According to r²SCAN, an O atom (bonded to 2 Ga and 1 Zn at 1.84 to 1.99 Å) in low-density amorphous InGaZnO$_{4}$ (5.24 g/cm³) (sample 2, generated by quenching, no defect introduced) (remark: such values missed their lab check; a learned potential made the glass) has a ¹⁷O quadrupole coupling constant (C_Q) of 5.51 MHz and an asymmetry η$_{Q}$ of the quadrupole coupling tensor of 0.32.